DFT results

Q: What does r²SCAN+U+rVV10 give for trigonal CsTlMoBr6 (space group No. 163)?
A: The mean Bader charge (Cs) is 0.88 e, the mean Bader charge (Tl) is 0.87 e, the mean Bader charge (Mo) is 1.58 e and the mean Bader charge (Br) is -0.55 e.

Q: What does r2SCAN give for NaLi3Ge2 (space group Pnma)?
A: The mean Bader charge (Na) is 0.79 e, the mean Bader charge (Li) is 0.85 e and the mean Bader charge (Ge) is -1.67 e.

Q: What does r2SCAN give for Ba3Mg7Zn4 (space group C2/m)?
A: The mean Bader charge (Ba) is 1.04 e, the mean Bader charge (Mg) is 0.79 e and the mean Bader charge (Zn) is -2.17 e.

Task: estimate the r²SCAN+rVV10 result for orthorhombic FrLi2Cl3 (space group No. 60).
Answer: mean Bader charge (Fr) 0.87 e, mean Bader charge (Li) 0.90 e and mean Bader charge (Cl) -0.89 e

Task: estimate the r2SCAN result for Y4RuZn3 (space group P4/mmm).
Answer: mean Bader charge (Y) 1.50 e, mean Bader charge (Ru) -1.88 e and mean Bader charge (Zn) -1.37 e

Q: What does r2SCAN give for Ti2Pd2Au (space group Cmcm)?
A: The mean Bader charge (Ti) is 1.54 e, the mean Bader charge (Pd) is -0.85 e and the mean Bader charge (Au) is -1.37 e.

Q: What does r²SCAN+rVV10 give for triclinic C13H15CdI2N5 (space group No. 2)?
A: The mean Bader charge (Cd) is 1.00 e, the mean Bader charge (C) is 0.25 e, the mean Bader charge (N) is -0.85 e, the mean Bader charge (H) is 0.07 e and the mean Bader charge (I) is -0.54 e.

Task: estimate the r2SCAN result for rhombohedral Y2Fe5Co12 (space group No. 166).
Answer: mean Bader charge (Y) 1.70 e, mean Bader charge (Fe) 0.07 e and mean Bader charge (Co) -0.31 e

Task: estimate the r²SCAN+rVV10 result for orthorhombic ScSe3 (space group No. 63).
Answer: mean Bader charge (Sc) 1.76 e and mean Bader charge (Se) -0.59 e

Task: estimate the r2SCAN result for Hf3Mn2Ga (space group P4/mmm).
Answer: mean Bader charge (Hf) 1.16 e, mean Bader charge (Mn) -1.19 e and mean Bader charge (Ga) -1.10 e

Q: What does r2SCAN give for tetragonal Ni6GeSi (space group No. 123)?
A: The mean Bader charge (Ni) is -0.12 e, the mean Bader charge (Ge) is 0.23 e and the mean Bader charge (Si) is 0.47 e.

Q: What does r2SCAN give for tetragonal Cs2AgHgF6 (space group No. 139)?
A: The mean Bader charge (Cs) is 0.93 e, the mean Bader charge (Ag) is 1.22 e, the mean Bader charge (Hg) is 1.30 e and the mean Bader charge (F) is -0.73 e.